DFT results

| Crystal | Symmetry | System | Theory | Remark | Result | measured |
|---|---|---|---|---|---|---|
| Nb2AlGa | Fdd2 | - | LDA | - | N(E) within ~0.4 eV of EF 0.364 states/eV per atom | - |
| Ga3In2As3Sb2 | R3m | -0.75% uniaxial strain parallel to [0001] | PBEsol | - | cell volume per atom 27.2 Å³ per atom | - |
| LaAgRb2Cl6 | Fm-3m | +1.5% (110) biaxial strain | PBEsol | - | cell volume per atom 31.5 Å³ per atom | - |
| InNi4La2Si3 | P-4m2 | -3% uniaxial strain parallel to [100] | CHGNet 0.3.0 (machine-learned potential) | - | cell volume per atom 17.1 Å³ per atom | - |
| AlNb12Si5C6 | P-62m | - | PBEsol | - | cell volume per atom 13.7 Å³ per atom | - |
| Cu4SrSb4 | I4/m | - | PBEsol | - | mass per unit volume 7.121 g/cm^3; average nearest-neighbor distance ⟨dNN⟩ 2.571 Å; lattice parameter a 9.107 Å; c lattice constant 4.660 Å; avg. NN distance at the Cu site (4 neighbors) 2.639 Å | - |
| ZnS | Cmcm | - | LDA | doubtful: it includes the strain energy of another functional's geometry | formation energy -0.51 eV/atom | ZnS (phase not stated): formation enthalpy -206 kJ/mol (298 K) |
| AgNi | Pmma | - | r2SCAN+SOC | - | N(E) within ~0.2 eV of EF 0.927 states/eV per atom; maximum spin magnetic moment on a single atom 0.545 μB; largest orbital moment magnitude on any atom 0.054 μB | - |
| W4Zn3MgS16 | C2 | - | PBEsol | - | theoretical band-gap energy 0.15 eV | - |
| MnAl6Si2 | P-62m | - | r²SCAN | - | bulk modulus B 104 GPa | - |
| CrSrF4 | I4/mcm | ferromagnetic | LAK | - | maximum spin magnetic moment on a single atom 3.705 μB | - |
| POBr3 | Pmn21 | - | HSE06+BSE | - | binding energy of the first direct exciton 2.550 eV; E_opt (first bright exciton) 3.269 eV | - |
| V2NbSi | Ama2 | +0.5% (100) biaxial strain | LDA | - | N(E) within ~0.2 eV of EF 1.421 states/eV per atom | - |
| ScZrP2 | R-3m | - | MACE-MPA-0 (machine-learned potential) | - | cell volume per atom 18.3 Å³ per atom | - |
| InCs2Sb | P21/m | +0.5% uniaxial strain parallel to [010] | HSE06 | - | cell volume per atom 50.1 Å³ per atom | - |
| AlNi2Sr2 | Immm | - | r²SCAN | - | cell volume per atom 23.4 Å³ per atom | - |